First-principles data

compound; symmetry; theory; computed band gap Eg [eV]
Sc3Se2S; Cmcm, orthorhombic; r2SCAN-L; 0.0